HSE06 predicts that a neutral Cu-on-Sn antisite defect (Cu_Sn) in PdCuSn [I4/mmm, no. 139] (30 atoms/cell) has a density of states within about 0.4 eV of the Fermi level of 0.316 states/eV per atom.
MACE-MPA-0 (machine-learned potential) gives a (1 0 1) slab of V5Se4 [I4/m, no. 87] (9.2 Å thin film) a surface energy of 1.03 J/m².